DFT results

Formula & Symmetry & System & Functional & 600 K Seebeck coefficient when doped to 1e+18 carriers per cubic centimeter [uV/K] & 600 K Seebeck coefficient when doped to 1e+19 carriers per cubic centimeter [uV/K] & 600 K Seebeck coefficient when doped to 1e+20 carriers per cubic centimeter [uV/K] & 600 K Seebeck coefficient when doped to 1e+21 carriers per cubic centimeter [uV/K] \\
\hline
KIn3Cr2O8(OH)6 & R-3m & holes & r²SCAN+SOC & 652 & 454 & 257 & 84 \\
strontium zirconium nitride (SrZrN$_2$) & R-3m & electron carriers & HSE06+SOC & -556 & -358 & -173 & -51 \\
scheelite-type KReO$_4$ & - & electron carriers & HSE06+SOC & -739 & -541 & -344 & -164 \\
lithium rhenium nitride (Li$_5$ReN$_4$) & Pmmn & p-type carriers & r²SCAN+SOC & 781 & 582 & 385 & 195 \\